{"compound": "(100) Al₂ZnO₄ spinel surface", "method": "HSE06, as a correction to r²SCAN+rVV10", "IP (HSE06) [eV]": 7.32, "EA (HSE06) [eV]": 1.27}